Calculated properties

| formula | space group | case | functional | WF [eV] |
|---|---|---|---|---|
| trigonal Nb2CN | No. 156 | (11-20) surface plane, 4.6 Å thick film | PBEsol | 3.96 |
| L12 PdCu3 | Pm-3m | (311) surface, 6.6 Å film | HSE06 | 4.55 |
| LaNi2SbN | Cmcm | (100) surface, 3.8 Å film | PBEsol | 3.22 |
| orthorhombic Ta5Ru | No. 65 | (010) surface plane, 20.5 Å thick film | vdW-DF2 | 4.95 |
| Ta2Rh3 | Fdd2 | (010) surface, 6.6 Å film | PBEsol | 4.61 |
| Pd5Ag3 | Fmmm | (110) surface, 6.8 Å film | PBEsol | 5.12 |
| SrNi4P2 | P42/mnm | (001) surface, 3.5 Å film | r2SCAN+rVV10 | 3.13 |
| tetragonal Rh2Co3 | No. 139 | (101) surface plane, 5.1 Å thick film | PBEsol | 4.78 |